Computed values

At the r2SCAN+U+rVV10 level, rhombohedral ZnMnBr4 in R-3m shows an average volume per atom of 25.9 Å³/atom.

According to optB86b-vdW, triclinic SbCl5·H2O in P1 has a ΔH_f of -0.84 eV per atom.

According to HSE06, β-As2Te3 in R-3m has a theoretical E_gap of 0.54 eV. Experiment gives As2Te3 (C2/m) a band gap of 1.0 eV (298 K).

According to r2SCAN, cubic LiPt2Ga in Fm-3m has a theoretical E_gap of 0.00 eV.

At the HSE06 level, graphitic C3N4 in P-6m2 shows a theoretical smallest valence-to-conduction band separation at the same k-point of 2.97 eV.

At the r2SCAN level, Cs2AgInCl6 double perovskite in Fm-3m shows a net magnetization of 0.00 μB per atom.

According to PBEsol, tetragonal Ce2MgNi2 in P4/mbm has a log₁₀ T_Kondo (in K) of 3.5, a fraction of time with no 4f electrons on Ce within the Kondo model of 37 % and an average mixing strength of the 4f states from the Fermi energy down to 3 eV below it of 177 meV.

According to r2SCAN, orthorhombic MgSnAsP in I212121 has a theoretical E_gap of 1.37 eV.

According to r2SCAN, rhombohedral InPaF6 in R-3 has a ΔH_f of -3.47 eV per atom.

At the HSE06 level, hexagonal LuAgF4 in P-6 shows a net magnetization of 0.00 μB per atom.

At the PBE level, KMnTe2 in I-4m2 shows a ΔH_f of -0.45 eV per atom.

According to PBE, SiBPO6 in Fdd2 has a ΔH_f of -2.40 eV per atom.